Computed values

Ge–Ge bond cleavage by water in the Ge cluster model GeH(GeH3)F-GeH3 in the aqueous phase (microsolvated by 3 additional waters, in pure water, associative channel) was studied in r²SCAN-D4/SMD//B3LYP-D4 (remark: this method missed its lab check; no saddle was found, so a constrained structure stands in for it; in ωB97M-V/SMD it lies below a neighboring minimum, so is no barrier from that side), where its Gibbs energy of the first transition state relative to the separated reactants (Ge-O forms, 25 °C) equals 20.7 kJ/mol.